Calculated properties

GGA-PBE run on AlN6Sc5 (P31m, #157) (remark: doubtful: the cell and its end members may not have kept one structure) finished: energy of mixing from AlN and ScN in the P63mc structure = 66.76 meV/atom